DFT results

Within HSE06, H at an interstitial site in a-InGaZnO₄ (arithmetic mean of 4 sites, each with 2 In and 1 Zn adjacent to the hydroxyl group's O atom) (remark: a learned potential made the glass; not checked against measurements) is found to have a minimum activation energy for a single proton jump to another O, charge state +1 of 0.80 eV.
The reaction [CHO2]* + MoCl5 → Cl* + [CHO2]MoCl4 at a full inhibitor layer of HCOOH (bound by HCOOH + OH* → CHO2* + H2O; 4.1 per nm²) on amorphous SiO₂ surface with an OH density of 4.1 nm⁻² (at a gas pressure of 10 Pa, in a 1.45 nm² simulation cell) was studied in transition-state theory on HSE06-D3(BJ)//r2SCAN+rVV10 (remark: not checked against measurements; an unconfirmed saddle; one patch of a glass that a learned potential made; the slab has a lower form; with estimated vibrations), where its base-10 logarithm of the per-site net rate in s⁻¹ at 250 °C, assuming no competing reactions equals -4.2, its base-10 logarithm of the per-site net rate in s⁻¹ at 400 °C, assuming no competing reactions equals -3.4 and its base-10 logarithm of the per-site net rate in s⁻¹ at 550 °C, assuming no competing reactions equals -2.8.